Simulation summary

formula	space group	system	theory	remark	result
rutile SnO2	P42/mnm	Tc on Sn's site, charge 0, spin 3/2, about D2h symmetry, nucleus: Sn with 6 O at 2.06 to 2.07 Å, 3.71 Å from the atom with the most spin, mean of 4 alike, the higher in isotropic coupling's size of 2 such	HSE06	the isotropic part lacks core polarization	smallest-magnitude ¹¹⁹Sn A-tensor principal component -33.3 MHz; ¹¹⁹Sn hyperfine A-tensor eigenvalue with the second-largest absolute value -33.6 MHz; tin-119 hyperfine tensor eigenvalue with the largest absolute value -37.7 MHz
an N vacancy near the interface of SiO2 on the polar faces of Al0.25Ga0.75N	-	3.2 Å into the Al0.25Ga0.75N from interface 2, the N face, (000-1), of Al0.25Ga0.75N against SiO2, at a site bonded to 2 Al + 2 Ga	TASK	one site in one model; includes a wider rearrangement of the stack; the same calculation in HSE06 missed its lab check	Et − Ev (+3/+2), Al0.25Ga0.75N 0.81 eV
fluorinated bixbyite In2O3(111) at 10.1 F/nm²	-	etch step *InF3 + *O + HF(g) + H2O(g) → *InF3-F + *O-H + H2O(g) (HF splitting its H-F bond over InF3 and O, with H2O as the proton's relay), at a site with one In that starts bonded to O at 2.09, O at 2.17, O at 2.29, F at 2.11, F at 2.16 and F at 2.24 Å, 1.78 nm² cell	r²SCAN+rVV10	not checked against measurements; the surface has many forms, and lower ones may exist	coadsorption energy E_coads of both reactant molecules (negative = bound) -1.97 eV
Al(CH3)2Cl* → Al(CH3)2* + Cl* on NiAl(110) (Al/Ni-terminated) with 2.4 nm⁻² of preadsorbed acetylacetonate	-	1.64 nm² cell, acac: acetylacetonate	r²SCAN+rVV10//rev-vdW-DF2	the same calculation in rev-vdW-DF2 missed its lab check on clean surfaces' barriers; the saddle has no imaginary mode on a rigid slab; the clean surface's cell may differ in width	transition-state energy relative to that on the clean surface, both referenced to the gas phase -0.07 eV